Calculated properties

| Crystal | Space group | Method | Electron mass (in the ab plane) [m_e] | Electron mass (along c) [m_e] |
|---|---|---|---|---|
| Ni$_2$(SO$_4$)$_3$ (nickel(III) sulfate) | R$\bar{3}$, #148 | r2SCAN+U | 9.3 | 9.2 |